Simulation summary

Crystal	Symmetry	System	Method	Remark	Substitutional energy [eV]
Ca2MgZn4Ge3	P-4m2	In substitutional on Mg, substituted fraction x = 1/4	DFT-LDA	doubtful: it includes the strain energy of another functional's geometry	0.27
SrHfV2O8	C2/m	N substitutional on O (site 2 of 3), substituted fraction x = 1/32	HSE06 hybrid DFT	-	5.39